We ran mBEEF on MoSnPb [Ima2] and found that its E_form is 0.2 eV atom⁻¹.

When Ba2Bi2O5 [P21/c] is calculated with r²SCAN, the E_form is -2.1 eV atom⁻¹.

When Sc₃AlO [P6₃/mmc] is calculated with PBEsol, the E_form is -1.5 eV atom⁻¹.

When CsLiSe [P4/nmm] is calculated with PBEsol, the E_form is -1.2 eV atom⁻¹.

We ran vdW-DF2 on Al₃Sn [Pm3̄m] and found that its E_form is 0.2 eV atom⁻¹.

When WCoGe [P6₃mc] is calculated with HSE06, the E_form is 0.3 eV atom⁻¹.

We ran r2SCAN+rVV10 on TiRuNiAl [F4̄3m] (remark: doubtful: it includes the strain energy of another functional's geometry) and found that its E_form is -0.7 eV atom⁻¹.

We ran optB88-vdW on Pt₁₀GaSn [P1̄] (remark: doubtful: it includes the strain energy of another functional's geometry) and found that its E_form is -0.1 eV atom⁻¹.

When Rh₇Sn [Fm3̄m] is calculated with PET-MAD-S 1.6 (machine-learned potential), the E_form is -0.1 eV atom⁻¹.

When Sn2CSi5 [P-42m] is calculated with TM, the E_form is 0.4 eV atom⁻¹.

When Sc₂S [P6₃mc] is calculated with rMS-RPBEl, the E_form is -1.2 eV atom⁻¹.

When Ag₄Au₂TaNbS₈ [P4̄m2] is calculated with r²SCAN, the E_form is -0.5 eV atom⁻¹.